Task: estimate the mBEEF result for a (110) slab of Ti2MoAl (about 14 Å thick).
Answer: electron work function 4.57 eV

Q: What does DFT-r2SCAN give for Hf2TaS5Te (space group P3m1)?
A: The DOS near EF (about ±0.4 eV) is 0.323 states/eV per atom.

Task: estimate the DFT-HSE06 result for Ti4AuN3 (space group P6_3/mmc).
Answer: DOS near EF (about ±0.4 eV) 0.305 states/eV per atom

Task: estimate the DFT-r2SCAN result for the In(Sn) defect in Pt7Sn (space group Fm-3m) (1 in 4).
Answer: lattice constant a 7.963 Å, average bond length at the dopant site (12 nearest neighbors) 2.814 Å and atomic volume change ΔΩ/Ω0 -0.136 %